First-principles data

CaBi2O6(10-11) surface (P-31m), terminated by O over O and Bi, from the bulk band edges
functional: r2SCAN meta-GGA
electron affinity: 6.1 eV

CdZn3Se4(010) surface (Amm2), terminated by Se over 2 Zn, from the bulk band edges
functional: r2SCAN+rVV10
electron affinity: 4.4 eV

Mg5Te4Se(10-10) surface (P3m1), terminated by Mg5Te3Se2 over Mg5Te5, from the bulk band edges
functional: r2SCAN+rVV10
electron affinity: 3.5 eV

Mg2ZnTe3(33-1) surface (Cc), terminated by Mg2ZnTe3 over Mg2ZnTe3, from the bulk band edges
functional: HSE06 hybrid DFT
electron affinity: 3.2 eV